Simulation summary

## O vacancy with 2 neighboring O replaced by 2 N, near the a-Al2O3/a-InGaZnO4 interface, z = 5.1 Å into amorphous Al2O3, with z = 0 at interface 1
HISS results
remark: one site in one model; the glass itself may hold the carrier; includes a wider rearrangement of the stack; the same calculation in HSE06 missed its lab check
defect level (+4/+3) above E_V of a-InGaZnO4: 0.96 eV